Task: estimate the r²SCAN + transition-state theory result for a-In-Zn-O (In:Zn = 2:1) containing an H_i defect (168-atom supercell, sample 3) (remark: a learned potential made the glass; not checked against measurements).
Answer: ratio of the proton's diffusivity to the deuteron's (at 100 °C) 1.1, ratio of the proton's diffusivity to the deuteron's (at 200 °C) 1.1, ratio of the proton's diffusivity to the deuteron's (at 300 °C) 1.1 and ratio of the proton's diffusivity to the deuteron's (at 400 °C) 1.2